BaSr2Ga2 (P4/mbm) by r2SCAN meta-GGA -> electrons per atom (filled shells, Ba 5p) 5.9, band centre from the Fermi level (filled shells, Ba 5p) -14.14 eV, electrons per atom (filled shells, Ga 4s) 1.5, band centre from the Fermi level (filled shells, Ga 4s) -5.61 eV, electrons per atom (filled shells, Ga 4p) 3.0, band centre from the Fermi level (filled shells, Ga 4p) -1.14 eV
PdCuZn2 (P4/mmm) by r2SCAN meta-GGA -> plasma frequency 8.00 eV, rms Fermi velocity 9.85 ×10⁵ m/s, resistivity times mean free path 7.85 ×10⁻¹⁶ Ω m², lowest plasma frequency 7.77 eV, highest plasma frequency 8.44 eV, resistivity times mean free path along best axis 7.84 ×10⁻¹⁶ Ω m²